According to RPBE//r2SCAN+rVV10, the reaction Sb2(g) → Sb2* (adsorption of a growth species) on clean GaSb(110) surface (lateral cell area of 1.58 nm²) (remark: not checked against measurements) has a ΔE_ads (negative when energetically favorable) of -1.12 eV. According to r2SCAN+rVV10, the reaction GaH(g) → GaH* (adsorption of a growth species) on In-adatom-stabilized clean InN(0001)-(2×2) surface (lateral cell area of 1.30 nm²) (remark: not checked against measurements) has a ΔE_ads (negative when energetically favorable) of -2.80 eV. According to r2SCAN+rVV10 on rescaled rev-vdW-DF2 geometries, Si* on Cu(100) (1.7 silicon atoms per square nanometre, energetically most favourable site) (remark: the same calculation in rev-vdW-DF2 missed its lab check on pure metals) has an energy of Si(s) → adsorbed Si, negative if exothermic of -0.05 eV. According to r2SCAN+rVV10, one N2 molecule on free-standing pristine graphene (remark: r2SCAN+rVV10 missed its lab check on the few such cases measured) has an E(physisorbed system) − E(clean surface) − E(free adsorbate) of -0.121 eV. According to RPBE on rescaled rev-vdW-DF2 geometries, atomic F on the Ni-terminated δ-Ni2Si(100) surface (lattice setting b < a < c, 1.9 × 10¹⁴ F atoms/cm², preferred site) (remark: the same calculation in rev-vdW-DF2 missed its lab check on pure metals; the clean slab may be magnetic) has a chemisorption energy of F relative to HF(g) − ½ H2(g), negative if exothermic of -0.66 eV.